DFT results

reaction Ru(cymene)(chd)* → Ru(cyclo[CH2CHCHCHCHCH])(cymene)* + H* on Ru(0001) precovered with 0.6 cymene per nm², 1.59 nm² cell, chd: 1,3-cyclohexadiene, cymene: p-cymene; harmonic transition-state theory on r2SCAN+rVV10//rev-vdW-DF2 (remark: the same calculation in rev-vdW-DF2 missed its lab check on clean surfaces' barriers; any barrier to entering the layer is left out; may be too fast, as any rise to the separated fragments isn't counted); log10(reaction probability per collision from the gas) at 300 °C, site blocking by the layer ignored 0.0